Q: What does hybrid DFT (HSE06) give for Al substituting for Si near the interface between SiO2 and Si(001) (Si side of interface 1, d = 3.6 Å) (remark: one site in one model; this method missed its lab check)?
A: The transition level above valence band of Si (0/-1) is 0.12 eV.

Q: What does DFT (r2SCAN) give for V_O+F near the interface of the HfO2/SiO2/Si(001) stack (model 2) (distance from interface 1 0.0 Å, within Si, upper (001) face adjoining SiO2) (remark: one site in one model; the same calculation in HSE06 missed its lab check)?
A: The transition level above valence band of Si (+1/-1) is 0.56 eV.